Formula	Symmetry	Functional	ρ_calc [g/cm³]	Energy relative to competing phases [meV atom⁻¹]	D(EF) [per eV per atom]
Ba2NdCu3O6	P4/mmm	r2SCAN	6.49	-19	0.12